DFT results

DFT (PBEsol) run on ordered K0.5Na0.5Li2AgI4 (Cm, monoclinic) finished: density = 3.795 g/cm³, mean distance to the nearest neighbour = 2.802 Å, lattice constant a = 12.68 Å, lattice constant b = 9.551 Å, lattice constant c = 9.543 Å, β of the conventional cell = 90.40 °
DFT (PBEsol) run on Pb8Te7Se (Fmm2) finished: density = 8.214 g/cm³, mean distance to the nearest neighbour = 3.179 Å, lattice constant a = 8.886 Å, lattice constant b = 15.57 Å, lattice constant c = 15.37 Å, mean distance from Te to its 6 nearest neighbours = 3.234 Å
DFT (r2SCAN) run on Ba3Ag2Au2In2 (Cm, monoclinic) finished: density = 7.722 g/cm³, mean distance to the nearest neighbour = 3.033 Å, lattice constant a = 12.38 Å, lattice constant b = 4.878 Å, lattice constant c = 9.645 Å, β of the conventional cell = 112.5 °
DFT (r2SCAN) run on In2BiSbS4 (P2/m, monoclinic) finished: density = 5.640 g/cm³, mean distance to the nearest neighbour = 2.633 Å, mean distance from Bi to its 2 nearest neighbours = 2.747 Å, mean distance from Sb to its 2 nearest neighbours = 2.705 Å
DFT (r2SCAN) run on Y6NiPt3Ag6 (P-6, hexagonal) finished: density = 8.815 g/cm³, mean distance to the nearest neighbour = 2.863 Å, lattice constant a = 7.366 Å, lattice constant c = 7.314 Å, mean distance from Pt to its 9 nearest neighbours = 2.908 Å, mean distance from Ni to its 9 nearest neighbours = 2.859 Å
DFT (r2SCAN) run on ordered Ta0.8Nb0.2W (Cmmm, orthorhombic) finished: density = 17.18 g/cm³, mean distance to the nearest neighbour = 2.775 Å, lattice constant a = 4.550 Å, lattice constant b = 16.22 Å, lattice constant c = 4.547 Å, mean distance from W to its 8 nearest neighbours = 2.780 Å
DFT (PBEsol) run on Cr2Co5Ni (I4/mmm, tetragonal) (remark: doubtful) finished: density = 9.156 g/cm³, mean distance to the nearest neighbour = 2.444 Å, lattice constant a = 4.909 Å, lattice constant c = 6.885 Å, mean distance from Ni to its 12 nearest neighbours = 2.448 Å, mean distance from Co to its 12 nearest neighbours = 2.448 Å
DFT (r2SCAN) run on W4NbMoGe4Si8 (Amm2, orthorhombic) finished: density = 9.389 g/cm³, mean distance to the nearest neighbour = 2.624 Å, lattice constant a = 4.609 Å, lattice constant b = 7.991 Å, lattice constant c = 13.82 Å, mean distance from Mo to its 10 nearest neighbours = 2.650 Å